crystal	symmetry	system	measured	functional	remark	heat of formation [eV per atom]
SnZnSe₂	R-3m, no. 166	-	-	DFT (r2SCAN)	-	-0.43
RbCd2AsSe	I-4m2	-	-	PBE+D3(BJ)	doubtful: it includes the strain energy of another functional's geometry	-0.37
Hf4NbN5	Immm	-	-	DFT (LDA)	doubtful: it includes the strain energy of another functional's geometry	-2.00
NaCdSb	P4/nmm, no. 129	-	-	PET-OMAD-S (machine-learned potential)	-	-0.31
Rb₄PCl	P-6m2, no. 187	-	-	optB86b-vdW	doubtful: it includes the strain energy of another functional's geometry	-0.82
Al₃B₃N₅P	P3m1, no. 156	-	-	rev-vdW-DF2	-	-0.41
zincblende magnesium sulfide	-	-	MgS (Fm-3m): formation enthalpy -346 kJ/mol (298.15 K)	DFT (PBE)	-	-1.44
Ga2AlN3	P3m1	P3m1 order with 33% unlike pairs	-	DFT (PBEsol)	-	-0.92
As₂S₂Te	I4₁md, no. 109	-	-	MACE-MPA-0 (machine-learned potential)	-	0.15
HSbTe3	R-3	-	-	DFT (r2SCAN)	doubtful: it includes the strain energy of another functional's geometry	0.28
PbCaZr2O6	I-42m	-	-	DFT (PBE)	-	-2.88
Ni3Fe	Pmmn	-	-	DFT (PBE)	-	-0.08